Computed values

Calculations on Ag on Si's site in diamond cubic Si [Fd-3m] (net spin 1 μB at charge 0 and 2 μB at charge -1) with DD-r²SCAN (remark: the spin is unsure) yield a total mass-weighted distortion ΔQ (0/-1) of 1.67 amu^½ Å and a largest single-atom relaxation between charge states 0 and -1 of 0.10 angstrom.
Calculations on Mg_{Ga} in beta-gallium oxide [C2/m] (on the Ga site with 6 O neighbours at a mean 2.00 Å, net spin 2 μB at charge +1 and 1 μB at charge 0, in a metastable form at charge 0) with HSE yield a total mass-weighted distortion ΔQ (+1/0) of 2.62 amu^½ Å and a largest single-atom relaxation between charge states +1 and 0 of 0.20 angstrom.
With r²SCAN, we obtain for interstitial Ge in diamond-cubic Ge [Fd-3m] (net spin 0 μB at charge +2 and 1 μB at charge +1) (remark: one charge is never the lowest (negative U); one charge would lose its carrier to a band) a total mass-weighted distortion ΔQ (+2/+1) of 10.66 amu^½ Å and a largest single-atom relaxation between charge states +2 and +1 of 0.92 angstrom.
Calculations on interstitial C in beta-Si3N4 [P63/m] (net spin 1 μB at charge +1 and 2 μB at charge 0, in a metastable form at charge +1) with r²SCAN yield a total mass-weighted distortion ΔQ (+1/0) of 8.71 amu^½ Å and a largest single-atom relaxation between charge states +1 and 0 of 2.05 angstrom.
With HSE, we obtain for H_{i} in zinc-blende SiGe [F-43m] (an ordered alloy, net spin 1 μB at charge 0 and 0 μB at charge -1) (remark: one charge is never the lowest (negative U)) a total mass-weighted distortion ΔQ (0/-1) of 1.75 amu^½ Å and a largest single-atom relaxation between charge states 0 and -1 of 0.16 angstrom.
With DD-r²SCAN, we obtain for O on P's site next to Zn on Ga's site in zinc-blende GaP [F-43m] (net spin 1 μB at charge -1 and 0 μB at charge -2) (remark: one charge is never the lowest (negative U); the pair isn't bound at some charges) a total mass-weighted distortion ΔQ (-1/-2) of 9.17 amu^½ Å and a largest single-atom relaxation between charge states -1 and -2 of 0.90 angstrom.
Calculations on Cr on Hf's site in monoclinic HfO2 [P21/c] (net spin 2 μB at charge +2 and 1 μB at charge +1) with DD-r²SCAN (remark: the same atoms are lower as another defect) yield a total mass-weighted distortion ΔQ (+2/+1) of 3.75 amu^½ Å and a largest single-atom relaxation between charge states +2 and +1 of 0.26 angstrom.
Calculations on C_{i} in wurtzite aluminum nitride [P63mc] (net spin 1 μB at charge -1 and 0 μB at charge -2, in a metastable form at charge -1) with r²SCAN yield a total mass-weighted distortion ΔQ (-1/-2) of 1.24 amu^½ Å and a largest single-atom relaxation between charge states -1 and -2 of 0.11 angstrom.
Calculations on Mn_{Ga} in wurtzite gallium nitride (net spin 4 μB at charge 0 and 5 μB at charge -1) with HSE yield a total mass-weighted distortion ΔQ (0/-1) of 1.22 amu^½ Å and a largest single-atom relaxation between charge states 0 and -1 of 0.17 angstrom.
Calculations on Zn on Ga's site next to a vacancy of O in InGaZnO4 [P2/m] (with its cations ordered, on the O site with 2 Ga + 2 Zn neighbours at a mean 1.99 Å, net spin 1 μB at charge 0 and 0 μB at charge -1) with r²SCAN (remark: one charge is never the lowest (negative U); one charge would lose its carrier to a band) yield a total mass-weighted distortion ΔQ (0/-1) of 4.73 amu^½ Å and a largest single-atom relaxation between charge states 0 and -1 of 0.30 angstrom.
Calculations on V_{Si} in 4H-silicon carbide (on the quasi-cubic site of Si, net spin 2 μB at charge -2 and 1 μB at charge -3) with DD-r²SCAN yield a total mass-weighted distortion ΔQ (-2/-3) of 0.73 amu^½ Å and a largest single-atom relaxation between charge states -2 and -3 of 0.07 angstrom.
With HSE, we obtain for Mg on Si's site next to Sn on Si's site in alpha-quartz SiO2 [P3221] (net spin 2 μB at charge +2 and 1 μB at charge +1, in a metastable form at charge +1) (remark: it has rearranged away from the named sites; the same atoms are lower as another defect) a total mass-weighted distortion ΔQ (+2/+1) of 2.81 amu^½ Å and a largest single-atom relaxation between charge states +2 and +1 of 0.22 angstrom.